Calculated properties

We ran LAK on r²SCAN geometries on an O atom (bonded to 2 In and 1 Ga; 3.48 Å from the defect) at an O vacancy (charge 0; the missing O was bonded to 2 In and 1 Ga; nearest metals Ga at 1.5 Å, In at 1.7 Å, In at 2.5 Å, Ga at 2.8 Å and Zn at 3.1 Å) in In-Ga-Zn oxide (amorphous, 2:3:1 metal atomic ratio) (remark: such values missed their lab check; a learned potential made the glass) and found that its quadrupole coupling C_Q of ¹⁷O is 3.58 MHz. When an O atom (neighbours Ga at 1.85 Å (which has 4 O), Ga at 1.85 Å (4 O), In at 2.31 Å (5 O); 2.44 Å from the defect) at an O vacancy (charge 0; the missing O was bonded to 2 In and 2 Ga; nearest metals In at 1.9 Å, Ga at 2.1 Å, Ga at 2.2 Å, In at 2.4 Å and Zn at 2.9 Å) in In-Ga-Zn oxide (amorphous, 2:1:2 metal atomic ratio) is calculated with HSE06 on r²SCAN geometries (remark: such values missed their lab check; a learned potential made the glass; it may ionize in a larger cell), the quadrupole coupling C_Q of ¹⁷O is 5.53 MHz and the field-gradient asymmetry η is 0.54. When an O atom (neighbours Ga at 1.79 Å (which has 4 O), Zn at 1.94 Å (4 O), In at 2.23 Å (4 O); 3.48 Å from the defect) at an O vacancy holding one H (charge -1; as H on metal; the missing O was bonded to 2 In, 1 Ga and 1 Zn; nearest metals Ga at 1.8 Å, In at 2.1 Å, In at 2.2 Å, Zn at 2.2 Å and In at 3.5 Å) in amorphous In-Ga-Zn oxide (In:Ga:Zn = 5:1:3) is calculated with HSE06 on r²SCAN geometries (remark: such values missed their lab check; a learned potential made the glass; it may ionize in a larger cell; metals trap two of the electrons, and in HSE06 such forms are almost never as stable as charge +1), the quadrupole coupling C_Q of ¹⁷O is 4.87 MHz and the field-gradient asymmetry η is 0.71. We ran HSE06 on r²SCAN geometries on an O atom (bonded to 2 In and 1 Zn at 1.93 to 2.07 Å) in amorphous In-Ga-Zn oxide (In:Ga:Zn = 2:1:3) (defect-free, quenched sample 5) (remark: such values missed their lab check; a learned potential made the glass) and found that its quadrupole coupling C_Q of ¹⁷O is 5.57 MHz. When an O atom (bonded to 2 In and 1 Ga; to 3 In and 1 Ga without the defect; 3.86 Å from the defect) at an O vacancy with one H 2.3 Å away (charge -1; as H on metal; the missing O was bonded to 2 In and 2 Ga; the metals nearest to the vacant site are In at 1.8 Å, Ga at 2.2 Å, In at 2.4 Å, Ga at 2.4 Å and In at 2.8 Å) in amorphous In-Ga-Zn oxide (In:Ga:Zn = 3:2:1) is calculated with LAK on r²SCAN geometries (remark: such values missed their lab check; a learned potential made the glass; metals trap two of the electrons, and in HSE06 such forms are almost never as stable as charge +1), the quadrupole coupling C_Q of ¹⁷O is 4.20 MHz. We ran LAK on r²SCAN geometries on an O atom (bonded to 1 Ga and 2 Zn; 3.51 Å from the defect) at an O vacancy (charge 0; the missing O was bonded to 2 Ga and 1 Zn; nearest metals Ga at 1.6 Å, Ga at 1.8 Å, Zn at 2.5 Å, Zn at 3.0 Å and Zn at 3.4 Å) in amorphous Ga-Zn oxide (Ga:Zn = 1:5) (remark: such values missed their lab check; a learned potential made the glass) and found that its quadrupole coupling C_Q of ¹⁷O is 5.27 MHz. We ran HSE06 on r²SCAN geometries on an O atom (bonded to 2 In and 1 Ga; 2.76 Å from the defect) at interstitial H (charge -1; as H on metal; nearest metals In at 1.9 Å, In at 2.0 Å, Ga at 3.2 Å, Ga at 3.2 Å and In at 3.5 Å) in amorphous In-Ga oxide (In:Ga = 1:2) (remark: such values missed their lab check; a learned potential made the glass; usually not the lowest form at this charge; includes a lasting rearrangement of the glass) and found that its quadrupole coupling C_Q of ¹⁷O is 5.07 MHz. We ran DFT-r2SCAN on an O atom (bonded to 2 In and 2 Zn; 2.71 Å from the defect) at an O vacancy holding one H (charge +1; as H on metal; the missing O was bonded to 1 In and 3 Zn; nearest metals In at 1.8 Å, Zn at 2.1 Å, Zn at 2.2 Å, Zn at 2.2 Å and In at 3.3 Å) in amorphous indium-zinc oxide (1:3 In:Zn) (remark: such values missed their lab check; a learned potential made the glass) and found that its quadrupole coupling C_Q of ¹⁷O is -2.30 MHz and its field-gradient asymmetry η is 0.71. We ran HSE06 on r²SCAN geometries on an O atom (bonded to 2 Ga and 1 Zn at 1.83 to 2.02 Å) in amorphous gallium-zinc oxide (2:1 Ga:Zn) (defect-free, melt-quenched sample 7) (remark: such values missed their lab check; a learned potential made the glass) and found that its quadrupole coupling C_Q of ¹⁷O is 5.17 MHz. When an O atom (bonded to 1 In, 1 Ga and 2 Zn; 3.64 Å from the defect) at an O vacancy (charge +2; the missing O was bonded to 1 In, 1 Ga and 2 Zn; nearest metals Zn at 1.9 Å, Ga at 2.0 Å, Zn at 2.4 Å, In at 2.5 Å and Ga at 3.2 Å) in InGaZnO₄ in the amorphous phase is calculated with DFT-r2SCAN (remark: such values missed their lab check; a learned potential made the glass), the quadrupole coupling C_Q of ¹⁷O is 1.89 MHz and the field-gradient asymmetry η is 0.21. We ran HSE06 on r²SCAN geometries on an O atom (bonded to 2 In and 2 Zn; 3.16 Å from the defect) at an O vacancy holding two H (charge 0; as two H on metals; the missing O was bonded to 2 In and 2 Zn; nearest metals In at 2.1 Å, Zn at 2.2 Å, Zn at 2.4 Å, In at 2.8 Å and Zn at 3.0 Å) in amorphous In-Zn oxide (In:Zn = 1:2) (remark: such values missed their lab check; a learned potential made the glass; includes a lasting rearrangement of the glass) and found that its quadrupole coupling C_Q of ¹⁷O is 3.41 MHz. We ran LAK on r²SCAN geometries on an O atom (bonded to 2 Ga and 2 Zn; 3.79 Å from the defect) at an O vacancy (charge 0; the missing O was bonded to 4 Zn; nearest metals Zn at 1.7 Å, Zn at 1.8 Å, Zn at 2.0 Å, Zn at 3.1 Å and Zn at 3.3 Å) in amorphous Ga-Zn oxide (Ga:Zn = 1:2) (remark: such values missed their lab check; a learned potential made the glass) and found that its quadrupole coupling C_Q of ¹⁷O is -3.16 MHz.